Simulation summary

We ran r2SCAN+rVV10 on Pb2Cu3O2(NO3)2(SeO3)2 in Cmc21 and found that its magnetic moment is 0.1 μB/atom. When FeAl2(PO4)3 in P1 is calculated with r2SCAN+U, the magnetic moment is 0.0 μB/atom. When Ba6AuAs2 in C2/m is calculated with r2SCAN+rVV10, the magnetic moment is 0.0 μB/atom. When La2NiAlO6 in C2/m is calculated with r2SCAN+U, the magnetic moment is 0.1 μB/atom.